We ran r2SCAN+rVV10 on CaBi2 (space group I41/amd) and found that its elastic constant (C11) is 75.0 GPa, its elastic constant (C12) is 43.3 GPa, its elastic constant (C13) is 26.4 GPa, its elastic constant (C33) is 57.9 GPa, its elastic constant (C44) is 15.3 GPa and its elastic constant (C66) is 34.7 GPa. When monoclinic AgBiO2 (space group C2/m) is calculated with r²SCAN, the elastic constant (C44) is 10.5 GPa, the elastic constant (C55) is 13.3 GPa, the elastic constant (C66) is 5.1 GPa, the elastic constant (C15) is 10.7 GPa, the elastic constant (C25) is 5.0 GPa and the elastic constant (C35) is -1.7 GPa. We ran r²SCAN on tetragonal BaSeO4 (space group I41/a) and found that its elastic constant (C16) is -16.7 GPa. We ran r²SCAN on tetragonal CaPd5P (space group P4/mmm) and found that its elastic constant (C11) is 197 GPa, its elastic constant (C12) is 141 GPa, its elastic constant (C13) is 84.2 GPa, its elastic constant (C33) is 212 GPa, its elastic constant (C44) is 38.6 GPa and its elastic constant (C66) is 92.2 GPa. We ran r2SCAN+U on triclinic La2MgMoO6 (space group P-1) and found that its elastic constant (C11) is 230 GPa, its elastic constant (C12) is 86.1 GPa, its elastic constant (C13) is 126 GPa, its elastic constant (C22) is 256 GPa, its elastic constant (C23) is 111 GPa and its elastic constant (C33) is 266 GPa. When Mn11Fe(PO4)12 (space group Pm) is calculated with r2SCAN+U, the elastic constant (C11) is 107 GPa, the elastic constant (C12) is -3.6 GPa, the elastic constant (C13) is 28.8 GPa, the elastic constant (C22) is 184 GPa, the elastic constant (C23) is -15.4 GPa and the elastic constant (C33) is 137 GPa. When monoclinic C4H5N9Zn (space group P21/c) is calculated with r2SCAN+rVV10, the elastic constant (C11) is 31.5 GPa, the elastic constant (C12) is 17.8 GPa, the elastic constant (C13) is 10.7 GPa, the elastic constant (C22) is 25.8 GPa, the elastic constant (C23) is 14.0 GPa and the elastic constant (C33) is 20.6 GPa. We ran r²SCAN on BaZn(SeO4)2 (space group R-3) and found that its elastic constant (C15) is -1.7 GPa.